gas-phase protolysis MoO2Br2 + (CH3)3CNH2 → MoO2((CH3)3CNH)Br + HBr | transition-state theory with Eckart tunneling on PBE0-D3(BJ)//ωB97X-D3(BJ) (remark: the same calculation in ωB97M-V missed its lab check on rates) | log10 of the high-pressure-limit rate constant (cm³ molecule⁻¹ s⁻¹) at 100 °C: -19.2 | log10 of the high-pressure-limit rate constant (cm³ molecule⁻¹ s⁻¹) at 200 °C: -18.4 | log10 of the high-pressure-limit rate constant (cm³ molecule⁻¹ s⁻¹) at 300 °C: -17.9 | log10 of the high-pressure-limit rate constant (cm³ molecule⁻¹ s⁻¹) at 400 °C: -17.5
reaction of HfF4 with HCl to form HfClF3 and HF in the gas phase | transition-state theory with Eckart tunneling on CCSD(T)//ωB97X-D3(BJ) (remark: the same calculation in ωB97M-V missed its lab check on rates; its basis overbinds saddles with such heavy atoms, so the barrier is probably too low) | log10 of the high-pressure-limit rate constant (cm³ molecule⁻¹ s⁻¹) at 100 °C: -14.7 | log10 of the high-pressure-limit rate constant (cm³ molecule⁻¹ s⁻¹) at 200 °C: -14.3 | log10 of the high-pressure-limit rate constant (cm³ molecule⁻¹ s⁻¹) at 300 °C: -14.0 | log10 of the high-pressure-limit rate constant (cm³ molecule⁻¹ s⁻¹) at 400 °C: -13.7
gas-phase reaction Hf(N(CH3)2)3Cp + HOSiH2OSiH2OH → Hf(OSiH2OSiH2OH)(N(CH3)2)3 + CpH, path: proton relay through the neighboring OH; second reactant: a molecular model of a pair of neighbouring silanols; surface modeled: silica | transition-state theory with Eckart tunneling on PBE0-D3(BJ)//ωB97X-D3(BJ) (remark: not checked against measurements; the direct proton transfer may be lower) | log10 of the high-pressure-limit rate constant (cm³ molecule⁻¹ s⁻¹) at 100 °C: -27.5 | log10 of the high-pressure-limit rate constant (cm³ molecule⁻¹ s⁻¹) at 200 °C: -25.5 | log10 of the high-pressure-limit rate constant (cm³ molecule⁻¹ s⁻¹) at 300 °C: -24.2 | log10 of the high-pressure-limit rate constant (cm³ molecule⁻¹ s⁻¹) at 400 °C: -23.2
gas-phase reaction Hf(CH3O)(MeCp)2(CH3) + cyclo[NHSiH2NHSiH2] → Hf(NHSiH2NHSiH2OCH3)(MeCp)2(CH3), second reactant: a molecular model of a silazane ring of two Si; surface modeled: silicon nitride | transition-state theory with Eckart tunneling on PBE0-D3(BJ)//ωB97X-D3(BJ) (remark: not checked against measurements; a structure keeps a stray imaginary mode; overstated, as the saddle lies below the reactants) | log10 of the high-pressure-limit rate constant (cm³ molecule⁻¹ s⁻¹) at 100 °C: -15.7 | log10 of the high-pressure-limit rate constant (cm³ molecule⁻¹ s⁻¹) at 200 °C: -15.9 | log10 of the high-pressure-limit rate constant (cm³ molecule⁻¹ s⁻¹) at 300 °C: -16.0 | log10 of the high-pressure-limit rate constant (cm³ molecule⁻¹ s⁻¹) at 400 °C: -16.1
abstraction reaction SiHCl3 + SiCl3 → SiHCl2 + SiCl4 in the gas phase | transition-state theory with Eckart tunneling on PW6B95-D3(BJ)//ωB97X-D3(BJ) | log10 of the high-pressure-limit rate constant (cm³ molecule⁻¹ s⁻¹) at 100 °C: -23.0 | log10 of the high-pressure-limit rate constant (cm³ molecule⁻¹ s⁻¹) at 200 °C: -21.1 | log10 of the high-pressure-limit rate constant (cm³ molecule⁻¹ s⁻¹) at 300 °C: -19.8 | log10 of the high-pressure-limit rate constant (cm³ molecule⁻¹ s⁻¹) at 400 °C: -18.9
abstraction reaction WO2Cl2 + SiH3 → WO2Cl + SiH3Cl in the gas phase | transition-state theory with Eckart tunneling on ωB97M-V//ωB97X-D3(BJ) (remark: not checked against measurements; overstated, as the saddle lies below the reactants; strong spin-orbit coupling is left out) | log10 of the high-pressure-limit rate constant (cm³ molecule⁻¹ s⁻¹) at 100 °C: -11.3 | log10 of the high-pressure-limit rate constant (cm³ molecule⁻¹ s⁻¹) at 200 °C: -11.7 | log10 of the high-pressure-limit rate constant (cm³ molecule⁻¹ s⁻¹) at 300 °C: -12.0 | log10 of the high-pressure-limit rate constant (cm³ molecule⁻¹ s⁻¹) at 400 °C: -12.2
TiF4 + Si2H6 → TiHF3 + SiH3SiH2F (gas-phase ligand exchange) | transition-state theory with Eckart tunneling on PW6B95-D3(BJ)//ωB97X-D3(BJ) (remark: not checked against measurements) | log10 of the high-pressure-limit rate constant (cm³ molecule⁻¹ s⁻¹) at 100 °C: -28.1 | log10 of the high-pressure-limit rate constant (cm³ molecule⁻¹ s⁻¹) at 200 °C: -25.0 | log10 of the high-pressure-limit rate constant (cm³ molecule⁻¹ s⁻¹) at 300 °C: -23.0 | log10 of the high-pressure-limit rate constant (cm³ molecule⁻¹ s⁻¹) at 400 °C: -21.6
gas-phase reaction Ru(tmm)(CO)2 + HOSiH2OSiH2OH → RuH(OSiH2OSiH2OH)(tmm)(CO)2, second reactant: a molecular model of a pair of neighbouring silanols; surface modeled: silica; tmm: trimethylenemethane | transition-state theory with Eckart tunneling on PW6B95-D3(BJ)//ωB97X-D3(BJ) (remark: not checked against measurements; in ωB97M-V at 300 °C it's limited by the product's own Gibbs energy, so only an upper bound; the pair has a much lower bound form, so the molecule may stay on the site instead; the new group bends back onto the metal, which a surface may not allow; a proton relay through the neighboring OH wasn't searched, and can be far lower; a species has a lower, rearranged form; needs a change of spin, so may be far slower; a species is a high-lying triplet, not what would really form) | log₁₀ k∞ at 100 °C (singlet PES, k∞ in cm³ molec⁻¹ s⁻¹): -33.2 | log₁₀ k∞ at 200 °C (singlet PES, k∞ in cm³ molec⁻¹ s⁻¹): -29.4 | log₁₀ k∞ at 300 °C (singlet PES, k∞ in cm³ molec⁻¹ s⁻¹): -26.8 | log₁₀ k∞ at 400 °C (singlet PES, k∞ in cm³ molec⁻¹ s⁻¹): -25.0
the gas-phase addition MoO2I2 + HI → MoO(OH)I3 | transition-state theory with Eckart tunneling on PW6B95-D3(BJ)//ωB97X-D3(BJ) (remark: not checked against measurements; part of the path wasn't followed, so the barrier may be higher; may be far slower at low pressure) | log10 of the high-pressure-limit rate constant (cm³ molecule⁻¹ s⁻¹) at 100 °C: -20.6 | log10 of the high-pressure-limit rate constant (cm³ molecule⁻¹ s⁻¹) at 200 °C: -19.3 | log10 of the high-pressure-limit rate constant (cm³ molecule⁻¹ s⁻¹) at 300 °C: -18.3 | log10 of the high-pressure-limit rate constant (cm³ molecule⁻¹ s⁻¹) at 400 °C: -17.6
silylation channel of the gas-phase B(CH3)3 + SiH4 reaction leading to CH3B(CH3)SiH3 + CH4 | transition-state theory with Eckart tunneling on ωB97M-V//ωB97X-D3(BJ) (remark: not checked against measurements) | log10 of the high-pressure-limit rate constant (cm³ molecule⁻¹ s⁻¹) at 100 °C: -32.2 | log10 of the high-pressure-limit rate constant (cm³ molecule⁻¹ s⁻¹) at 200 °C: -28.2 | log10 of the high-pressure-limit rate constant (cm³ molecule⁻¹ s⁻¹) at 300 °C: -25.5 | log10 of the high-pressure-limit rate constant (cm³ molecule⁻¹ s⁻¹) at 400 °C: -23.5
gas-phase abstraction Ru(cymene)(tmm) + OH → Ru(cyclo[C(CH(CH2)(CH3))CHCHC(CH3)CHCH])(tmm) + H2O, cymene: p-cymene, tmm: trimethylenemethane | transition-state theory with Eckart tunneling on PBE0-D3(BJ)//ωB97X-D3(BJ) (remark: not checked against measurements) | log10 of the high-pressure-limit rate constant (cm³ molecule⁻¹ s⁻¹) at 100 °C: -12.0 | log10 of the high-pressure-limit rate constant (cm³ molecule⁻¹ s⁻¹) at 200 °C: -12.3 | log10 of the high-pressure-limit rate constant (cm³ molecule⁻¹ s⁻¹) at 300 °C: -12.5 | log10 of the high-pressure-limit rate constant (cm³ molecule⁻¹ s⁻¹) at 400 °C: -12.6
GeCl4 + AlI3 → GeCl3I + AlClI2 (gas-phase ligand exchange) | transition-state theory with Eckart tunneling on ωB97M-V//ωB97X-D3(BJ) (remark: not checked against measurements) | log10 of the high-pressure-limit rate constant (cm³ molecule⁻¹ s⁻¹) at 100 °C: -20.5 | log10 of the high-pressure-limit rate constant (cm³ molecule⁻¹ s⁻¹) at 200 °C: -19.4 | log10 of the high-pressure-limit rate constant (cm³ molecule⁻¹ s⁻¹) at 300 °C: -18.6 | log10 of the high-pressure-limit rate constant (cm³ molecule⁻¹ s⁻¹) at 400 °C: -18.1
gas-phase reaction HCl + Si(OCH3)(OSiH3)3 → CH3OH + SiCl(OSiH3)3, second reactant: a molecular model of a methoxy group; surface modeled: silica | transition-state theory with Eckart tunneling on ωB97M-V//ωB97X-D3(BJ) (remark: not checked against measurements) | log10 of the high-pressure-limit rate constant (cm³ molecule⁻¹ s⁻¹) at 100 °C: -25.2 | log10 of the high-pressure-limit rate constant (cm³ molecule⁻¹ s⁻¹) at 200 °C: -23.0 | log10 of the high-pressure-limit rate constant (cm³ molecule⁻¹ s⁻¹) at 300 °C: -21.5 | log10 of the high-pressure-limit rate constant (cm³ molecule⁻¹ s⁻¹) at 400 °C: -20.4
the gas-phase protolysis Rh(acac)(cod) + HI → Rh(cod)I + Hacac, Hacac: acetylacetone (enol), acac: acetylacetonate, cod: 1,5-cyclooctadiene | transition-state theory with Eckart tunneling on r2SCAN-D4//ωB97X-D3(BJ) (remark: the same calculation in ωB97M-V missed its lab check on rates) | log10 of the high-pressure-limit rate constant (cm³ molecule⁻¹ s⁻¹) at 100 °C: -15.2 | log10 of the high-pressure-limit rate constant (cm³ molecule⁻¹ s⁻¹) at 200 °C: -15.0 | log10 of the high-pressure-limit rate constant (cm³ molecule⁻¹ s⁻¹) at 300 °C: -14.8 | log10 of the high-pressure-limit rate constant (cm³ molecule⁻¹ s⁻¹) at 400 °C: -14.7
gas-phase reaction SiCl3(CH2CH2CH3) + Si(CH3)(OSiH3)3 → SiCl2(CH3)(CH2CH2CH3) + SiCl(OSiH3)3, second reactant: a molecular model of a methyl; surface modeled: a low-k organosilicate | transition-state theory with Eckart tunneling on PBE0-D3(BJ)//ωB97X-D3(BJ) (remark: not checked against measurements) | log10 of the high-pressure-limit rate constant (cm³ molecule⁻¹ s⁻¹) at 100 °C: -54.3 | log10 of the high-pressure-limit rate constant (cm³ molecule⁻¹ s⁻¹) at 200 °C: -46.5 | log10 of the high-pressure-limit rate constant (cm³ molecule⁻¹ s⁻¹) at 300 °C: -41.4 | log10 of the high-pressure-limit rate constant (cm³ molecule⁻¹ s⁻¹) at 400 °C: -37.7
gas-phase reaction Si(CH3)3(N(CH3)2) + Si(OCH3)(OSiH3)3 → Si(CH3)3(OSi(OSiH3)3) + N(CH3)3, second reactant: a molecular model of a methoxy group; surface modeled: silica | transition-state theory with Eckart tunneling on ωB97M-V//ωB97X-D3(BJ) (remark: not checked against measurements) | log10 of the high-pressure-limit rate constant (cm³ molecule⁻¹ s⁻¹) at 100 °C: -54.6 | log10 of the high-pressure-limit rate constant (cm³ molecule⁻¹ s⁻¹) at 200 °C: -46.9 | log10 of the high-pressure-limit rate constant (cm³ molecule⁻¹ s⁻¹) at 300 °C: -41.8 | log10 of the high-pressure-limit rate constant (cm³ molecule⁻¹ s⁻¹) at 400 °C: -38.1
the gas-phase silylation Rh(cod)Cp + SiH4 → Rh(SiH3)(cod) + CpH, cod: 1,5-cyclooctadiene | transition-state theory with Eckart tunneling on PBE0-D3(BJ)//ωB97X-D3(BJ) (remark: not checked against measurements; one step's saddle wasn't found in DFT) | log10 of the high-pressure-limit rate constant (cm³ molecule⁻¹ s⁻¹) at 100 °C: -31.1 | log10 of the high-pressure-limit rate constant (cm³ molecule⁻¹ s⁻¹) at 200 °C: -27.2 | log10 of the high-pressure-limit rate constant (cm³ molecule⁻¹ s⁻¹) at 300 °C: -24.7 | log10 of the high-pressure-limit rate constant (cm³ molecule⁻¹ s⁻¹) at 400 °C: -22.8
abstraction reaction RhCl3 + CH3 → RhCl2 + CH3Cl in the gas phase | transition-state theory with Eckart tunneling on r2SCAN-D4//ωB97X-D3(BJ) (remark: not checked against measurements; in ωB97M-V at 300 °C it's limited by collisions, so only an upper bound; a ground state's spin is unsure; needs a change of spin, so may be far slower; overstated, as the saddle lies below the reactants) | log_10(k∞/cm³ molecule⁻¹ s⁻¹) at 100 °C on the doublet surface: -9.2 | log_10(k∞/cm³ molecule⁻¹ s⁻¹) at 200 °C on the doublet surface: -9.2 | log_10(k∞/cm³ molecule⁻¹ s⁻¹) at 300 °C on the doublet surface: -9.1 | log_10(k∞/cm³ molecule⁻¹ s⁻¹) at 400 °C on the doublet surface: -9.1
gas-phase reaction MoOF4 + Si(NH2)4 → MoO(NHSi(NH2)3)F3 + HF, second reactant: a molecular model of an amino group; surface modeled: silicon nitride | transition-state theory with Eckart tunneling on ωB97M-V//ωB97X-D3(BJ) (remark: not checked against measurements; part of the path wasn't followed, so the barrier may be higher) | log10 of the high-pressure-limit rate constant (cm³ molecule⁻¹ s⁻¹) at 100 °C: -16.9 | log10 of the high-pressure-limit rate constant (cm³ molecule⁻¹ s⁻¹) at 200 °C: -16.3 | log10 of the high-pressure-limit rate constant (cm³ molecule⁻¹ s⁻¹) at 300 °C: -15.9 | log10 of the high-pressure-limit rate constant (cm³ molecule⁻¹ s⁻¹) at 400 °C: -15.6
abstraction reaction TaF5 + CH3 → TaF4 + CH3F in the gas phase | transition-state theory with Eckart tunneling on PBE0-D3(BJ)//ωB97X-D3(BJ) (remark: not checked against measurements; strong spin-orbit coupling is left out) | log10 of the high-pressure-limit rate constant (cm³ molecule⁻¹ s⁻¹) at 100 °C: -30.7 | log10 of the high-pressure-limit rate constant (cm³ molecule⁻¹ s⁻¹) at 200 °C: -26.8 | log10 of the high-pressure-limit rate constant (cm³ molecule⁻¹ s⁻¹) at 300 °C: -24.3 | log10 of the high-pressure-limit rate constant (cm³ molecule⁻¹ s⁻¹) at 400 °C: -22.4
abstraction reaction SiHCl3 + CH3 → SiHCl2 + CH3Cl in the gas phase | transition-state theory with Eckart tunneling on CCSD(T)//ωB97X-D3(BJ) (remark: this method's rates of abstraction were about tenfold off measurements) | log10 of the high-pressure-limit rate constant (cm³ molecule⁻¹ s⁻¹) at 100 °C: -32.4 | log10 of the high-pressure-limit rate constant (cm³ molecule⁻¹ s⁻¹) at 200 °C: -28.2 | log10 of the high-pressure-limit rate constant (cm³ molecule⁻¹ s⁻¹) at 300 °C: -25.4 | log10 of the high-pressure-limit rate constant (cm³ molecule⁻¹ s⁻¹) at 400 °C: -23.4
reaction of BBr3 with HCl to form BBr2Cl and HBr in the gas phase | transition-state theory with Eckart tunneling on PBE0-D3(BJ)//ωB97X-D3(BJ) (remark: the same calculation in ωB97M-V missed its lab check on rates) | log10 of the high-pressure-limit rate constant (cm³ molecule⁻¹ s⁻¹) at 100 °C: -22.4 | log10 of the high-pressure-limit rate constant (cm³ molecule⁻¹ s⁻¹) at 200 °C: -20.4 | log10 of the high-pressure-limit rate constant (cm³ molecule⁻¹ s⁻¹) at 300 °C: -19.0 | log10 of the high-pressure-limit rate constant (cm³ molecule⁻¹ s⁻¹) at 400 °C: -18.0
gas-phase abstraction Ru(CH2CHCHCH2)(PhEt) + OH → Ru(cyclo[C(CHCH3)CHCHCHCHCH])(CH2CHCHCH2) + H2O, PhEt: ethylbenzene | transition-state theory with Eckart tunneling on PBE0-D3(BJ)//ωB97X-D3(BJ) (remark: not checked against measurements; in ωB97M-V at 300 °C it's limited by collisions, so only an upper bound; overstated, as the saddle lies below the reactants) | log10 of the high-pressure-limit rate constant (cm³ molecule⁻¹ s⁻¹) at 100 °C: -9.3 | log10 of the high-pressure-limit rate constant (cm³ molecule⁻¹ s⁻¹) at 200 °C: -9.2 | log10 of the high-pressure-limit rate constant (cm³ molecule⁻¹ s⁻¹) at 300 °C: -9.2 | log10 of the high-pressure-limit rate constant (cm³ molecule⁻¹ s⁻¹) at 400 °C: -9.2
gas-phase reaction WF6 + SiH(NH2)3 → WHF5 + SiF(NH2)3, second reactant: a molecular model of a hydride on nitride; surface modeled: silicon nitride | transition-state theory with Eckart tunneling on PW6B95-D3(BJ)//ωB97X-D3(BJ) (remark: not checked against measurements; part of the path wasn't followed, so the barrier may be higher) | log10 of the high-pressure-limit rate constant (cm³ molecule⁻¹ s⁻¹) at 100 °C: -20.6 | log10 of the high-pressure-limit rate constant (cm³ molecule⁻¹ s⁻¹) at 200 °C: -19.4 | log10 of the high-pressure-limit rate constant (cm³ molecule⁻¹ s⁻¹) at 300 °C: -18.6 | log10 of the high-pressure-limit rate constant (cm³ molecule⁻¹ s⁻¹) at 400 °C: -18.0